Calculated properties

formula; symmetry; system; theory; remark; result
Pb2Si2CGe3; Cm, #8; -; GGA-PBEsol; -; "average DOS within approximately ±0.4 eV of the Fermi level 0.173 states/eV per atom; largest normal-mode wavenumber at the simulation cell's Brillouin-zone center 680.5 cm^-1"
TaMo2VS8; Pmm2, #25; +1.5% shear strain between [010] and [100]; r2SCAN+D3(BJ); -; "average DOS within approximately ±0.4 eV of the Fermi level 0.468 states/eV per atom; strain energy 0.156 meV per atom; shearing stress (τ) 0.178 GPa"
In3Ni3Rh3Sc2Y; Imm2, #44; -; HSE; -; "average DOS within approximately ±0.4 eV of the Fermi level 0.433 states/eV per atom; ΔH_mix relative to ScRhNiIn (F-43m) and YRhNiIn (F-43m) 3.327 meV per atom"
HfTaPdSi2; Cm; -; HISS; -; "average DOS within approximately ±0.4 eV of the Fermi level 0.230 states/eV per atom; ΔH_mix relative to Hf2PdSi2 (Immm) and Ta2PdSi2 (Immm) -17.10 meV per atom"
HfTi2S3Se2Te; Cm; -; rVV10; -; "average DOS within approximately ±0.4 eV of the Fermi level 0.367 states/eV per atom; modulus of rigidity (Hill average) 20.18 GPa; aggregate Young's modulus Y (VRH) 50.93 GPa; largest normal-mode wavenumber at the simulation cell's Brillouin-zone center 318.3 cm^-1; ΔH_mix relative to Hf3S3Se2Te (Cm) and Ti3S3Se2Te (Cm) -0.829 meV per atom; Poisson's ratio (Voigt–Reuss–Hill average) 0.262"
Bi2HgCdAs2; Pm, #6; -; rev-vdW-DF2; -; average DOS within approximately ±0.4 eV of the Fermi level 0.353 states/eV per atom
Zn7MgGe4; P-43m, #215; -; GGA-PBEsol; -; "average DOS within approximately ±0.4 eV of the Fermi level 0.216 states/eV per atom; modulus of rigidity (Hill average) 22.90 GPa; aggregate Young's modulus Y (VRH) 61.81 GPa; largest normal-mode wavenumber at the simulation cell's Brillouin-zone center 274.2 cm^-1; Poisson's ratio (Voigt–Reuss–Hill average) 0.350; longitudinal acoustic velocity (polycrystalline average) 4.074 km s⁻¹"
Al6NiCo3Ti2; I4mm, #107; at 1.5 GPa; GGA-PBEsol; -; average DOS within approximately ±0.4 eV of the Fermi level 0.630 states/eV per atom
ZrTi3Hf2N6; P-3m1, #164; -; r2SCAN+rVV10; -; average DOS within approximately ±0.4 eV of the Fermi level 0.380 states/eV per atom
W3ZrO8; P1, #1; -; TASK; -; average DOS within approximately ±0.4 eV of the Fermi level 0.290 states/eV per atom
LaIn2; Imma; -; HSE; doubtful: the average over energy may be far from the value at the Fermi level itself, and can even change the other way; average DOS within approximately ±0.4 eV of the Fermi level 0.551 states/eV per atom
Y4AsBiSb2; Cmmm; -; rev-vdW-DF2; -; average DOS within approximately ±0.4 eV of the Fermi level 0.179 states/eV per atom